First-principles data

## NiAs-type SnPt, (11-20) surface plane, 8.2 Å film
MACE-MPA-0 (machine-learned potential) results
E_surf: 0.91 J/m2